Relaxed structures from a DFT study of Ru(dmbd)(CO) adsorbed on Al/Ru-terminated RuAl(110)

They can include metastable forms and reference structures, such as a clean host or a free molecule. Learned potentials proposed many of the starting structures, and made any amorphous part.

A slab (Al32C7H10ORu33), relaxed in rev-vdW-DF2 with the first 32 atoms held:
83
Lattice="10.3674 0 0 -3.4558 9.7744 0 0 0 25" pbc="T T F"
Ru 0.864 1.222 6
Al 3.456 1.222 6
Ru 6.048 1.222 6
Al 8.639 1.222 6
Al 0 3.665 6
Ru 2.592 3.665 6
Al 5.184 3.665 6
Ru 7.776 3.665 6
Ru -0.864 6.109 6
Al 1.728 6.109 6
Ru 4.32 6.109 6
Al 6.912 6.109 6
Al -1.728 8.553 6
Ru 0.864 8.553 6
Al 3.456 8.553 6
Ru 6.048 8.553 6
Al 0 0 8.116
Ru 2.592 0 8.116
Al 5.184 0 8.116
Ru 7.776 0 8.116
Ru -0.864 2.444 8.116
Al 1.728 2.444 8.116
Ru 4.32 2.444 8.116
Al 6.912 2.444 8.116
Al -1.728 4.887 8.116
Ru 0.864 4.887 8.116
Al 3.456 4.887 8.116
Ru 6.048 4.887 8.116
Ru -2.592 7.331 8.116
Al 0 7.331 8.116
Ru 2.592 7.331 8.116
Al 5.184 7.331 8.116
Ru 0.872 1.225 10.202
Al 3.463 1.227 10.202
Ru 6.055 1.216 10.213
Al 8.639 1.215 10.228
Al -0.002 3.666 10.209
Ru 2.591 3.666 10.202
Al 5.184 3.66 10.209
Ru 7.77 3.667 10.2
Ru -0.864 6.112 10.2
Al 1.727 6.112 10.208
Ru 4.321 6.103 10.203
Ru 6.065 8.542 10.245
Ru 0.856 8.555 10.202
Al 3.46 8.556 10.228
Al 6.917 6.116 10.25
Al -1.738 8.54 10.253
Ru 2.659 0.027 12.293
Al 5.21 0.009 12.32
Al 0.073 0.074 12.315
Al 6.911 2.423 12.316
Ru -0.873 2.489 12.296
Al 1.722 2.455 12.33
Ru 4.298 2.451 12.294
Ru 6.053 4.827 12.313
Al -1.724 4.906 12.277
Ru 0.874 4.887 12.296
Al 3.451 4.89 12.325
Al -0.036 7.331 12.304
Ru 2.534 7.327 12.296
Al 5.12 7.253 12.313
Ru 7.775 0.004 12.448
Ru 7.727 7.357 12.459
H -2.118 6.634 14.208
Ru 5.927 8.658 14.296
C 7.804 0.038 14.537
H 6.454 5.095 14.506
C 7.722 7.477 14.782
O 7.091 0.594 15.307
H -1.9 8.109 15.269
C 6.095 5.579 15.447
H 5.003 5.483 15.488
C 6.57 7 15.524
H 6.523 4.984 16.273
C 6.448 9.291 16.346
H -2.847 9.487 16.304
C 5.92 7.969 16.375
H 3.973 7.013 16.547
H 9.31 0.307 16.808
C 4.661 7.642 17.128
H 4.132 8.563 17.405
H 4.909 7.099 18.056

A slab (Al32C7H10ORu33), relaxed in rev-vdW-DF2 with the first 32 atoms held:
83
Lattice="10.3674 0 0 -3.4558 9.7744 0 0 0 25" pbc="T T F"
Ru 0.864 1.222 6
Al 3.456 1.222 6
Ru 6.048 1.222 6
Al 8.639 1.222 6
Al 0 3.665 6
Ru 2.592 3.665 6
Al 5.184 3.665 6
Ru 7.776 3.665 6
Ru -0.864 6.109 6
Al 1.728 6.109 6
Ru 4.32 6.109 6
Al 6.912 6.109 6
Al -1.728 8.553 6
Ru 0.864 8.553 6
Al 3.456 8.553 6
Ru 6.048 8.553 6
Al 0 0 8.116
Ru 2.592 0 8.116
Al 5.184 0 8.116
Ru 7.776 0 8.116
Ru -0.864 2.444 8.116
Al 1.728 2.444 8.116
Ru 4.32 2.444 8.116
Al 6.912 2.444 8.116
Al -1.728 4.887 8.116
Ru 0.864 4.887 8.116
Al 3.456 4.887 8.116
Ru 6.048 4.887 8.116
Ru -2.592 7.331 8.116
Al 0 7.331 8.116
Ru 2.592 7.331 8.116
Al 5.184 7.331 8.116
Ru 0.858 1.245 10.188
Al 3.447 1.199 10.214
Ru 6.04 1.229 10.215
Al 0.01 3.685 10.201
Ru 2.608 3.653 10.206
Al 5.207 3.681 10.21
Ru 7.785 3.658 10.206
Ru -0.885 6.128 10.203
Al 1.712 6.09 10.201
Ru 4.305 6.097 10.194
Ru 0.874 8.536 10.208
Ru 6.047 8.545 10.233
Al -1.723 8.571 10.223
Al 3.465 8.575 10.243
Al 8.62 1.192 10.261
Al 6.897 6.094 10.262
Ru 2.627 0.003 12.334
Al 5.192 0.015 12.295
Al 0.073 0.094 12.27
Al 1.754 2.44 12.332
Al 6.944 2.428 12.318
Ru -0.842 2.51 12.286
Ru 4.332 2.461 12.268
Al -1.707 4.912 12.294
Ru 0.876 4.88 12.308
Al 3.459 4.889 12.328
Al -0.089 7.318 12.344
Ru 2.483 7.312 12.286
Al 5.033 7.284 12.252
Ru 6.06 4.842 12.421
Ru 7.701 7.324 12.427
Ru 4.355 9.734 12.505
C 6.679 6.675 14.057
Ru 6.15 8.544 14.262
H 6.919 0.193 14.359
O 6.399 5.558 14.525
H 2.694 7.756 14.748
C 7.899 0.015 14.892
H 8.283 0.937 15.335
H 3.655 6.542 15.634
C 3.329 7.59 15.642
C 4.477 8.558 15.655
H 10.065 0.523 16.19
C 6.761 9.217 16.247
C 5.679 8.302 16.41
H 2.689 7.742 16.529
H -2.631 8.918 16.636
H 5.403 6.166 16.755
C 5.849 7.051 17.224
H 6.914 6.846 17.396
H 5.371 7.195 18.209

A slab (Al32C7H10ORu33), relaxed in rev-vdW-DF2 with the first 32 atoms held:
83
Lattice="10.3674 0 0 -3.4558 9.7744 0 0 0 25" pbc="T T F"
Ru 0.864 1.222 6
Al 3.456 1.222 6
Ru 6.048 1.222 6
Al 8.639 1.222 6
Al 0 3.665 6
Ru 2.592 3.665 6
Al 5.184 3.665 6
Ru 7.776 3.665 6
Ru -0.864 6.109 6
Al 1.728 6.109 6
Ru 4.32 6.109 6
Al 6.912 6.109 6
Al -1.728 8.553 6
Ru 0.864 8.553 6
Al 3.456 8.553 6
Ru 6.048 8.553 6
Al 0 0 8.116
Ru 2.592 0 8.116
Al 5.184 0 8.116
Ru 7.776 0 8.116
Ru -0.864 2.444 8.116
Al 1.728 2.444 8.116
Ru 4.32 2.444 8.116
Al 6.912 2.444 8.116
Al -1.728 4.887 8.116
Ru 0.864 4.887 8.116
Al 3.456 4.887 8.116
Ru 6.048 4.887 8.116
Ru -2.592 7.331 8.116
Al 0 7.331 8.116
Ru 2.592 7.331 8.116
Al 5.184 7.331 8.116
Ru 0.879 1.234 10.194
Al 3.472 1.241 10.202
Ru 6.068 1.204 10.203
Al 5.174 3.646 10.201
Al -0.023 3.651 10.209
Ru 2.577 3.678 10.205
Ru 7.766 3.673 10.206
Ru -0.856 6.102 10.214
Al 1.737 6.132 10.214
Ru 4.326 6.087 10.189
Al -1.736 8.53 10.244
Al 3.452 8.535 10.224
Ru 0.855 8.569 10.208
Ru 6.049 8.559 10.233
Al 8.653 1.236 10.262
Al 6.931 6.139 10.261
Al 0.151 0.047 12.251
Ru 2.701 0.017 12.288
Al 5.273 0.013 12.344
Al 1.726 2.441 12.327
Al 6.891 2.419 12.294
Ru 4.309 2.452 12.307
Ru 6.026 4.822 12.286
Ru 0.852 4.869 12.268
Al 3.43 4.891 12.333
Al 8.607 4.902 12.316
Al 5.112 7.24 12.275
Al -0.007 7.315 12.292
Ru 2.558 7.328 12.334
Ru 7.851 0.008 12.429
Ru -0.876 2.49 12.42
Ru 7.74 7.369 12.504
C 8.876 0.664 14.056
H -1.733 7.121 14.345
Ru 5.956 8.572 14.265
O 9.152 1.783 14.522
H -0.937 9.329 14.698
C 7.66 7.318 14.885
H 7.27 6.403 15.34
H 1.587 0.787 15.596
C -2.717 8.555 15.637
C -1.558 9.508 15.602
H 5.506 6.847 16.222
C 5.368 7.93 16.269
C 6.462 8.834 16.406
H -0.904 9.35 16.478
H -0.148 1.196 16.723
H 4.402 8.245 16.669
C 9.777 0.32 17.211
H 8.718 0.536 17.404
H 10.274 0.181 18.186

A slab (Al32C7H10ORu33), relaxed in rev-vdW-DF2 with the first 32 atoms held:
83
Lattice="10.3674 0 0 -3.4558 9.7744 0 0 0 25" pbc="T T F"
Ru 0.864 1.222 6
Al 3.456 1.222 6
Ru 6.048 1.222 6
Al 8.639 1.222 6
Al 0 3.665 6
Ru 2.592 3.665 6
Al 5.184 3.665 6
Ru 7.776 3.665 6
Ru -0.864 6.109 6
Al 1.728 6.109 6
Ru 4.32 6.109 6
Al 6.912 6.109 6
Al -1.728 8.553 6
Ru 0.864 8.553 6
Al 3.456 8.553 6
Ru 6.048 8.553 6
Al 0 0 8.116
Ru 2.592 0 8.116
Al 5.184 0 8.116
Ru 7.776 0 8.116
Ru -0.864 2.444 8.116
Al 1.728 2.444 8.116
Ru 4.32 2.444 8.116
Al 6.912 2.444 8.116
Al -1.728 4.887 8.116
Ru 0.864 4.887 8.116
Al 3.456 4.887 8.116
Ru 6.048 4.887 8.116
Ru -2.592 7.331 8.116
Al 0 7.331 8.116
Ru 2.592 7.331 8.116
Al 5.184 7.331 8.116
Ru 0.869 1.206 10.248
Al 3.465 1.237 10.19
Ru 6.049 1.23 10.204
Al 8.639 1.214 10.204
Al 0.006 3.667 10.213
Ru 2.598 3.671 10.204
Al 5.187 3.672 10.223
Ru 7.782 3.655 10.202
Ru -0.88 6.123 10.24
Al 1.718 6.108 10.196
Ru 4.311 6.115 10.204
Al 6.893 6.085 10.164
Al -1.729 8.548 10.237
Ru 6.063 8.549 10.225
Ru 0.861 8.556 10.24
Al 3.463 8.565 10.214
Ru 7.782 0.034 12.313
Ru 4.331 2.436 12.297
Ru 9.485 2.417 12.298
Al 1.705 2.486 12.331
Al 6.892 2.472 12.344
Al -1.68 4.838 12.318
Ru 0.909 4.9 12.295
Al 3.506 4.862 12.346
Ru 6.089 4.93 12.3
Ru 7.71 7.247 12.328
Ru 2.598 7.292 12.285
Al 5.138 7.36 12.327
Al 1.771 9.763 12.324
Ru 2.613 0.092 12.4
Al 0.011 7.339 12.387
Al 6.908 9.734 12.378
Ru -1.437 8.249 14.327
C 2.535 0.419 14.415
O 2.644 1.288 15.222
H 6.567 6.885 15.342
H 8.096 5.884 15.436
H -0.257 6.07 15.412
H 1.053 7.343 15.413
C 7.649 6.881 15.488
C -0.016 7.132 15.521
C -2.179 7.875 16.368
C -0.751 7.981 16.416
H 6.292 8.847 16.626
H 0.933 9.255 16.832
H 0.767 0.082 17.111
C -3.082 8.832 17.095
C -0.032 8.977 17.279
H 2.854 0.122 17.453
H 7.154 8.505 18.141
H 0.177 8.51 18.256

A slab (Al32C7H10ORu33), relaxed in rev-vdW-DF2 with the first 32 atoms held:
83
Lattice="10.3674 0 0 -3.4558 9.7744 0 0 0 25" pbc="T T F"
Ru 0.864 1.222 6
Al 3.456 1.222 6
Ru 6.048 1.222 6
Al 8.639 1.222 6
Al 0 3.665 6
Ru 2.592 3.665 6
Al 5.184 3.665 6
Ru 7.776 3.665 6
Ru -0.864 6.109 6
Al 1.728 6.109 6
Ru 4.32 6.109 6
Al 6.912 6.109 6
Al -1.728 8.553 6
Ru 0.864 8.553 6
Al 3.456 8.553 6
Ru 6.048 8.553 6
Al 0 0 8.116
Ru 2.592 0 8.116
Al 5.184 0 8.116
Ru 7.776 0 8.116
Ru -0.864 2.444 8.116
Al 1.728 2.444 8.116
Ru 4.32 2.444 8.116
Al 6.912 2.444 8.116
Al -1.728 4.887 8.116
Ru 0.864 4.887 8.116
Al 3.456 4.887 8.116
Ru 6.048 4.887 8.116
Ru -2.592 7.331 8.116
Al 0 7.331 8.116
Ru 2.592 7.331 8.116
Al 5.184 7.331 8.116
Ru 0.876 1.208 10.208
Al 3.468 1.246 10.25
Ru 6.04 1.213 10.245
Al 8.645 1.243 10.215
Al -0.008 3.647 10.211
Al 5.171 3.646 10.249
Ru 2.585 3.667 10.208
Ru 7.768 3.683 10.196
Ru -0.853 6.102 10.206
Al 1.743 6.119 10.212
Ru 4.327 6.105 10.2
Al 6.917 6.124 10.212
Al -1.743 8.535 10.195
Ru 0.853 8.542 10.203
Ru 6.028 8.574 10.205
Al 3.438 8.534 10.252
Ru -0.811 2.442 12.329
Al 1.754 2.453 12.31
Al 7.015 2.513 12.303
Al -1.715 4.887 12.326
Ru 0.861 4.894 12.274
Al 3.463 4.877 12.28
Ru 6.053 4.931 12.305
Ru -2.562 7.339 12.306
Al 0.013 7.326 12.336
Al 5.219 7.335 12.28
Ru -0.976 9.749 12.277
Al 1.565 9.73 12.287
Al 6.827 9.766 12.348
Ru 2.603 7.284 12.42
Ru 4.254 9.742 12.407
Ru 4.371 2.426 12.475
C 3.298 9.065 14.004
Ru 6.145 1.188 14.253
H 3.766 3.107 14.297
H 5.513 4.732 14.537
O 3.106 7.953 14.523
C 4.356 2.316 14.857
H 3.678 1.596 15.321
C 5.913 4.268 15.471
H 6.999 4.415 15.49
C 5.503 2.825 15.566
C 5.845 0.524 16.342
C 6.278 1.875 16.33
H 8.215 2.87 16.285
H 5.474 4.843 16.307
H 4.789 0.244 16.351
H 3.06 9.551 16.765
C 7.59 2.267 16.957
H 8.157 1.372 17.243
H 7.409 2.861 17.869
